InIrSr4 in C2/c, #15 | DFT-r2SCAN | net moment: 0.00 μB per atom
Ir4NiOsSb6Ta3Y3 in Pmm2, #25 | DFT-r2SCAN | energy of formation: -0.80 eV per atom